Te_Sb in Al2SbAs [P-4m2, No. 115] (an ordered alloy) was studied in hybrid DFT (HSE06), where its d_min(Te–Al), q = +1 equals 2.71 Å and its Te dopant offset from the lattice site at q = +1 equals 0.00 Å.